| crystal | symmetry | functional | result |
|---|---|---|---|
| Pd7Ag | Fm-3m | DFT-LDA | average DOS within approximately ±0.2 eV of the Fermi level 1.597 states/eV per atom; VRH shear modulus G 59.84 GPa; E_Hill 164.6 GPa; elastic stiffness constant C11 262.4 GPa; elastic stiffness constant C12 199.2 GPa; elastic stiffness constant C44 91.61 GPa |
| germanium selenide (GeSe) | P63/mmc, #194 | optB88-vdW | average DOS within approximately ±0.2 eV of the Fermi level 0.175 states/eV per atom; average vF 4.029 10⁵ m/s |